First-principles data

When RhPt₅ [Cmmm, no. 65] (under biaxial strain of +3% in the (010) plane) is calculated with HSE, the frequency of the lowest Γ-point optical mode (negative values denote imaginary frequencies) is 102.3 cm-1.